DFT results

At the MS1 level, rhombohedral O6VY3 [R3] shows a max. atomic spin moment ms of 1.851 Bohr magnetons.